Calculated properties

r2SCAN+rVV10 run on bare Ru(0001), reaction RuO4 → RuO3* + O* at a full inhibitor layer of hexanethiol (bound by HexSH → C6H13S* + ½ H2; 5.7 per nm²), less one molecule per cell,, 1.57 nm² cell (remark: an unconfirmed saddle) finished: shorter of the two reacting Ru-O distances at the TS = 1.95 angstrom, TS Ru···O distance, longer reacting contact = 2.43 angstrom
rev-vdW-DF2 run on the reaction PH3* → PH2* + H* on Ru/Si-terminated CsCl-type RuSi(110) (remark: not checked against measurements) finished: reaction energy at infinite separation of the adsorbed species = -0.16 eV
B2GP-PLYP-D3(BJ)//ωB97X-D3(BJ) run on gas-phase dissociative ionization e⁻ + SiPhCl2 → SiPhCl + Cl⁺ + 2 e⁻ (remark: not checked against measurements) finished: E_th (thermochemical, 0 K) = 16.12 eV
transition-state theory on ωB97M-V//r2SCAN+rVV10 run on a-HfO2 with a surface OH coverage of 6.7 per nm², Mo(C6H6)2 adsorbed, lateral cell area: 1.19 nm² (remark: not checked against measurements; a structure isn't fully relaxed; one patch of a glass that a learned potential made) finished: Arrhenius activation energy of molecular desorption at 250 °C = 1.16 eV, log10 of the rate coefficient for molecular desorption in s⁻¹ at 150 °C = 2.6, log10 of the rate coefficient for molecular desorption in s⁻¹ at 250 °C = 5.3, log10 of the rate coefficient for molecular desorption in s⁻¹ at 350 °C = 7.0, log10 of the rate coefficient for molecular desorption in s⁻¹ at 450 °C = 8.3
DFT (r2SCAN) run on LiTaO3 (space group R3c, No. 161), LiNbO3-type structure, in hydrostatic tension finished: hydrostatic stress per unit linear strain (3B, three times the bulk modulus) = 416 GPa
r2SCAN+rVV10 run on tetragonal (P42/nmc) ZrO2 with uncompensated vacancies on 1.56% of the O sites, clamped to the polar phase's (111) plane at -2% biaxial strain, in its own lowest orientation, Zr32O63 cell finished: average AIM (Bader) charge of Zr = 2.66 e, average AIM (Bader) charge of O = -1.35 e
DFT (r2SCAN) run on Cu (space group Fm-3m, No. 225), Hf substituting for Cu at the (111) coherent twin boundary (remark: this method missed its lab check) finished: change in fault energy per 1% of sites, estimated for a dilute random solid solution = -0.5 mJ/m²
HSE06 on r2SCAN+rVV10 geometries run on freestanding ZrO2 membrane with (112) faces and 8 cation layers, derived from the tetragonal P42/nmc polymorph, each surface loses 1 O per 37 Å² cell and gains 2 F per O lost, hkl referred to a 3.6 × 3.6 × 5.2 Å cell (remark: not checked against measurements; it may have no barrier to the lower form; only metastable; the k-mesh can miss a band edge) finished: mean IE of the two faces = 9.23 eV, E_vac − E_CBM averaged over both faces = 3.67 eV, computed band gap (counting any surface states) = 5.6 eV
hybrid DFT (HSE06) run on cubic BAs (space group F-43m), As on B's site, in its lowest form at each charge (remark: not checked against measurements) finished: isotropic elastic dipole in charge state 0 (positive for lattice expansion) = 16.2 eV
DFT (r2SCAN) run on Ir/TiN/Ir sandwich with fcc (111) metal and a 6-plane B1 TiN(001) interlayer, stacking sequence from the bottom, 16:11:16 surface-cell match, coherency strain at most 2.4%, relative azimuthal rotation of close-packed rows between neighbours 4° then 4°, twin relationship between the leads (remark: this method missed its lab check; an idealized interface) finished: adhesion strength as work of adhesion, TiN to overlying Ir = 2.33 J/m^2
r2SCAN+rVV10 run on a-SiO2 with a surface OH coverage of 4.1 per nm², tetrakis(dimethylamido)hafnium adsorbed on a full inhibitor layer of 1,2,4-triazole (bound by triazole + OH* → C2H2N3* + H2O; 3.4 per nm²), less one molecule per cell,, lateral cell area: 1.45 nm² (remark: not checked against measurements; one patch of a glass that a learned potential made; the slab has a lower form) finished: energy change on adsorption of the intact molecule (negative if bound) = -1.20 eV
DFT (r2SCAN) run on D022 Al3Ti(112) with a flat, clean surface, surface cell area 110 Å² (remark: not checked against measurements) finished: k∥-conserving fraction of electron reflection = 1, interband reflection fraction for electrons = 0.21